Computed values

- LiSn$_{2}$Te$_{3}$ (P$\bar{3}$m1, No. 164), (0001) facet: r2SCAN+rVV10 specific surface energy 0.39 J/m²
- SiC (R3m), (01-15) surface: DFT (r2SCAN) (remark: may be polar) specific surface energy 3.72 J/m² [expt.: SiC (phase not stated): mean surface energy 2.8 J/m² (ceramic)]
- LaCeLuPN$_{5}$ (Fmmm, No. 69), (101) facet: DFT (r2SCAN) specific surface energy 1.54 J/m²
- Nb$_{15}$VMn$_{15}$Be (R3m, No. 160), (20$\bar{2}$5) facet, non-spin-polarized: DFT (r2SCAN) specific surface energy 3.04 J/m²
- K$_{3}$TaO$_{4}$ (Pmn2$_{1}$, No. 31), (010) facet: DFT (r2SCAN) specific surface energy 0.27 J/m²
- CaPbS$_{2}$ (R$\bar{3}$m, No. 166), (10$\bar{1}$1) facet: r2SCAN+rVV10 specific surface energy 0.64 J/m²
- GeSb$_{2}$Te$_{4}$ (GST-124) (R3m, No. 160), (0001) facet: r2SCAN+rVV10 specific surface energy 0.17 J/m²
- orthorhombic CaZrO3 (Pnma), (001) surface: DFT (r2SCAN) specific surface energy 1.30 J/m²
- PaOBr$_{3}$ (protactinium(V) oxybromide) (C2/m, No. 12), (40$\bar{1}$) facet: r2SCAN+rVV10 specific surface energy 0.12 J/m²
- AgMg3Pd(PO4)3 (C2/c), (110) surface: r2SCAN+rVV10 specific surface energy 0.88 J/m²
- RbTiO$_{3}$ (P$\bar{1}$, No. 2), (121) facet: DFT (r2SCAN) specific surface energy 0.39 J/m²
- YInTiO$_{5}$ (Pnma, No. 62), (103) facet: DFT (r2SCAN) specific surface energy 1.02 J/m²
- Y$_{6}$Pt$_{7}$Zn (R$\bar{3}$, No. 148), (14$\bar{5}$0) facet: DFT (r2SCAN) specific surface energy 1.10 J/m²
- As$_{2}$Se$_{2}$S (C2/m, No. 12), (101) facet: r2SCAN+D4 specific surface energy 0.22 J/m²
- V$_{3}$Ni$_{10}$Al (C2/m, No. 12), (001) facet: DFT (r2SCAN) specific surface energy 2.14 J/m²
- CaAl3 (P63/mmc), (10-12) surface: DFT (r2SCAN) specific surface energy 0.87 J/m²
- ScTa$_{3}$N$_{4}$ (P$\bar{3}$m1, No. 164), (10$\bar{1}$1) facet: DFT (r2SCAN) specific surface energy 2.22 J/m²
- Li$_{13}$Zn$_{11}$N$_{12}$ (P1, No. 1), (010) facet: DFT (PBEsol) specific surface energy 1.05 J/m²
- Ta3Ir4Al2Sb3 (P-43m), (100) surface: r2SCAN+rVV10 (remark: may be polar) specific surface energy 2.39 J/m²
- LaIr$_{2}$Ge$_{2}$ (P4/nmm, No. 129), (102) facet: DFT (r2SCAN) specific surface energy 1.44 J/m²
- MgAu$_{2}$ (I4/mmm, No. 139), (103) facet: DFT (r2SCAN) specific surface energy 1.03 J/m²
- Ni6SnSb (P4/mmm), (112) surface, no spin: DFT (r2SCAN) specific surface energy 1.43 J/m²
- Cs$_{2}$Rb$_{2}$PdTe$_{2}$Cl$_{2}$ (Cmmm, No. 65), (010) facet: r2SCAN+rVV10 specific surface energy 0.40 J/m²
- RuIrSbTeS2 (P21), (001) surface: r2SCAN+rVV10 specific surface energy 1.19 J/m²